Calculated properties

## Ti5Sn2N3 (R-3m), dilute Si solute
DFT-r2SCAN results
solution energy of Si on the N site: 1.27 eV
heat of solution of silicon on the nitrogen sublattice at the solubility limit: 2.48 eV
relaxation volume of Si on the N site: 14.7 Å3

## trigonal Ta3WC2 (P-3m1)
DFT-r2SCAN results
magnetic moment per atom: 0.00 μ_B/atom

## monoclinic Pd13Al2 (C2/m), (13-2) face
DFT-r2SCAN results
specific surface energy: 1.50 J/m^2

## hexagonal PdBi (P6_3/mmc), (10-10) face
r2SCAN+rVV10 results
specific surface energy: 0.94 J/m^2

## tetragonal Co4Ni (I4/m), (231) face
DFT-r2SCAN results
E_vac − E_F: 4.64 eV

## tetragonal Cu8As (I4/mmm)
DFT-r2SCAN results
theoretical energy gap: 0.00 eV

## rhombohedral La2CCl (R-3m), (0001) face
DFT-r2SCAN results
E_vac − E_F: 3.40 eV

## monoclinic RbAlI3 (P2_1/c), gap: HSE06
the Bethe-Salpeter equation (on r2SCAN's bands, from HSE06's gap) results
energy of the lowest optically active exciton (with E_g from HSE06): 2.91 eV

## monoclinic Nb2Te (C2/m)
r2SCAN+rVV10 results
magnetic moment per atom: 0.00 μ_B/atom

## trigonal HfTaGaC (P-3m1), (0001) face
DFT-r2SCAN results
ΔE_CO* (r2SCAN): -3.188 eV

## CoP (Pnma)
DFT-r2SCAN results
largest atom-resolved magnetic moment: 0.31 μ_B
magnetization: 0.15 T
magnitude of the spin polarisation P at the Fermi energy: 53 %
magnetic energy difference ΔE = E_other − E_FM (lowest-energy other order): 7 meV per magnetic atom

## tetragonal AgPb11Sn4Te16 (I4/mmm)
DFT-PBEsol results
bulk modulus B: 45 GPa

## trigonal Al35SiAs36 (P-3m1)
DFT-r2SCAN results
bulk modulus B: 93 GPa

## Ag3In2(PO4)3 (C2/c), (100) surface
r2SCAN+rVV10 results
CBM depth below vacuum (semi-local functional): 4.54 eV
semilocal ionisation potential IP = E_vac − E_V: 6.29 eV

## spinel ZnGa2O4
DFT-HSE06 results
HSE06 conduction-band complexity factor: 1
minimum eigenvalue of the electron effective mass tensor at the HSE06 level: 0.28 m_e
maximum eigenvalue of the electron effective mass tensor at the HSE06 level: 0.28 m_e
assured electron complexity factor (HSE06): 1
assured HSE06 electron DOS effective mass: 0.28 m_e
smallest HSE06 direct gap between the first and second conduction bands near the band edge (up to 5 eV): 3.58 eV

## hexagonal Sc3Pd2Hg3 (P-62m), (10-10) face
DFT-r2SCAN results
specific surface energy: 1.24 J/m^2